Hf3Ni7 (P-1), r2SCAN structure, axes a < b < c | PBEsol + Boltzmann transport with a constant relaxation time (remark: the same calculation in r2SCAN missed its lab check on Hall coefficients for a constant mean free path) | directionally averaged low-field Hall coefficient R<sub>0</sub> at T = 295 K: 3.82 ×10⁻¹⁰ m³/C
OH-terminated amorphous TiO<sub>2</sub> (4.1 OH nm⁻²), MoCl5 adsorbed on a full inhibitor layer of ethanol (bound by EtOH + OH* → C2H5O* + H2O; 4.1 per nm²), less one molecule per cell,, 1.46 nm² cell | r²SCAN+rVV10 (remark: not checked against measurements; one patch of a glass that a learned potential made) | energy of molecular adsorption, with negative values meaning bound: -1.53 eV
polar Pca2₁ orthorhombic HfO<sub>2</sub>, (111) film at 0% biaxial strain, uniform polarization reversal with oxygen crossing the cation planes, through Pbcm | r²SCAN+rVV10 | anion switching displacement relative to the cations (mean): 0.689 Å | effective charge per anion over the polarization reversal path: -2.04 e
gas-phase ion-pair formation e⁻ + LaMe2(OH) → LaMe2⁺ + OH⁻ + e⁻ | PBE0-D3(BJ)//ωB97X-D3(BJ) (remark: not checked against measurements) | 0 K thermochemical limit for the reaction: 8.75 eV
rhodium silicide (RhSi) (Pnma, no. 62), (101) facet, outer planes as cut: Si/Si/Si/Si at depths of 0.0/0.5/1.6/2.0 Å, axes: 5.6 × 3.1 × 6.4 Å | r²SCAN+rVV10//rev-vdW-DF2 (remark: not checked against measurements; the surface reconstructs far from this termination) | surface energy per unit area (at mid-range chemical potentials): 3.03 J/m^2
Si<sub>36</sub>O<sub>75</sub>H<sub>6</sub> model of amorphous SiO<sub>2</sub> with a 1:6 OH-to-Si ratio, reaction Si-O + H2 → Si-H + H-O of one molecule with one Si-O bond, at one 1.63 Å bond picked for a low product, with the attacked Si bonded to 4 O, and the leaving O to 2 Si at an angle of 125° to the bond | PBE0-D3(BJ) on r²SCAN+rVV10 geometries (remark: not checked against measurements; the glass is a bond-switching model) | encounter complex energy relative to the infinitely separated molecule and glass: 0.19 eV
Al(CH<sub>3</sub>) on Al-terminated γ-TiAl(110) | optB88-vdW//rev-vdW-DF2 (remark: the same calculation in rev-vdW-DF2 missed its lab check) | formation energy relative to Al(s), CH<sub>4</sub>(g) and H<sub>2</sub>(g): -0.35 eV
aqueous reaction SiF3(Si(SiH3)3) + H2O2 → SiF3(OSi(SiH3)3) + H2O, undissociated molecules at 1 mol/L in pure water, no explicit solvent | DLPNO-CCSD(T)/CBS//B3LYP-D4 plus ωB97M-V/SMD solvation (remark: checked against only a few measurements) | free energy of reaction ΔG<sub>r</sub> (T = 25 °C): -510.1 kJ/mol
gas-phase ion-pair formation e⁻ + InMe2Ph → InMe2⁺ + Ph⁻ + e⁻ | r²SCAN-D4//ωB97X-D3(BJ) (remark: not checked against measurements) | 0 K thermochemical limit for the reaction: 7.91 eV
gas-phase dissociation SiCpH → SiCp + H | CCSD(T)//ωB97X-D3(BJ) (remark: not checked against measurements) | bond dissociation energy D_0: 3.12 eV
O-precovered W(110) (θ = 0.5 ML, threefold hollows, 2×1 structure), (cyclopentadienyl)tris(dimethylamido)hafnium adsorbed, 1.13 nm² cell | optB88-vdW//r²SCAN+rVV10 (remark: not checked against measurements; crowded by its periodic images) | energy of molecular adsorption, with negative values meaning bound: -1.76 eV
OH-terminated amorphous SiO<sub>2</sub> (4.1 OH nm⁻²), reaction O-H* + HfCp(NMe2)3 → O-Hf(C5H5)(NMe2)2* + HNMe2 (HfCp(NMe2)3 = (cyclopentadienyl)tris(dimethylamido)hafnium) at a full inhibitor layer of (dimethylamino)trimethylsilane (bound by SiMe3(NMe2) + H* → SiC3H9* + C2H7N; 2.8 per nm²), 1.45 nm² cell, gas at 10 Pa | transition-state theory on r²SCAN+rVV10 (remark: not checked against measurements; a spectator ligand has slipped on or left its metal; from a constrained structure, not a true saddle; one patch of a glass that a learned potential made; the slab has a lower form; with estimated vibrations) | lg(k<sub>rev</sub>/s⁻¹), T = 250 °C: 9.1
oxygen interstitial in low-density a-InGaZnO<sub>4</sub> with a density of 4.75 g cm⁻³, at a site where it rests at charge 0 as a peroxide ion, with O bonded to Ga at 1.91 Å, Zn at 2.03 Å, and O bonded to Ga at 1.89 Å, Zn at 2.20 Å | HSE06 hybrid DFT (remark: a learned potential made the glass; not checked against measurements, and a related check on crystals missed; the RPA puts such levels lower in energy; one site in one model) | E<sub>c</sub> − ε(0/−2): 0.99 eV
zinc-blende gallium antimonide (F-43m, no. 216), Ta<sub>Ga</sub> center | r²SCAN+rVV10 (remark: the spin is unsure) | number of unpaired electrons per defect of charge +1: 1 | number of unpaired electrons per defect of charge 0: 2 | m<sub>loc</sub>(Ta), q = +1, PAW-sphere projection: 0.68 μB | m<sub>loc</sub>(Ta), q = 0, PAW-sphere projection: 1.19 μB
polar orthorhombic (Pca21) Hf0.5Zr0.5O2 with Sc on 6.25% of the cation sites and compensating vacancies on 1.56% of the O sites, (001) film at -2% biaxial strain, one quasi-random Hf15Zr15Sc2O63 cell, uniform polarization reversal with the polar and spacer layers swapping roles | HSE06 on r²SCAN+rVV10 geometries | theoretical VBM–CBM gap (at the transition state): 5.41 eV
gas-phase reaction BMe2F → BMeF + Me | ωB97M-V//PBE0-D3(BJ) (remark: not checked against measurements) | enthalpy of bond dissociation at 298 K: 450.1 kJ/mol | ΔG<sub>rxn</sub> at 298 K and 1 bar: 401 kJ/mol | ΔG<sub>rxn</sub> at 500 K and 1 bar: 367 kJ/mol | ΔG<sub>rxn</sub> at 700 K and 1 bar: 333 kJ/mol